formula & symmetry & system & functional & remark & result \\
\hline
C$_2$SiTi & P3m1 & B$_{Si}$ center, 1/9 substitution & LDA & doubtful & total spin magnetic moment of the cell 0.000 μ_B; highest spin magnetic moment among all atomic sites 0.000 μ_B \\
N$_5$Nb$_2$Zr$_3$(100) & C2/m & slab thickness = 9.2 Å & r2SCAN+D3(BJ)-ATM+SOC & - & workfunction 4.38 eV \\